hybrid DFT (HSE06) run on L21 Cu2ZrAl (remark: not checked against measurements) finished: S_F, summed over both spins = 24.6 Å⁻², ⟨v_F⟩ = 8.69 ×10⁵ m/s, Fermi-level DOS per atom = 0.261 states/(eV atom)
r²SCAN-D4//ωB97X-D3(BJ) run on gas-phase ion-pair formation e⁻ + IrCp(NH3) → IrCp⁻ + NH3⁺ + e⁻ (remark: not checked against measurements) finished: minimum energy thermochemically required for the reaction at 0 K = 10.33 eV